transition-state theory on r²SCAN+rVV10 (no better than guessing on published processes) gives the initial uptake of bis(ethylcyclopentadienyl)ruthenium after the inhibitor (dimethylamino)trimethylsilane (100 Pa; a layer with a one-molecule gap in each cell wherever it stays, which leaves SiOCH with none) on pristine Ru(0001) against a methylated amorphous SiO2 model of SiOCH bearing 2.8 Si-CH3 and 1.4 OH groups per nm² (precursor at 10 Pa) (remark: this method missed its lab check on sticking probabilities; first steps on ideal surfaces, not a film's selectivity; one patch of a glass that a learned potential made; the limits are for a further step that takes 1 s or no time; the slab may have a lower form; this approach missed its lab check on selectivity; uptake on Ru(0001) may be too high; uptake on SiOCH may be too high) a lower limit of log10 of the uptake rate on Ru(0001) over that on SiOCH (150 °C) of 18.8 and a upper limit of log10 of the uptake rate on Ru(0001) over that on SiOCH (150 °C) of 22.8.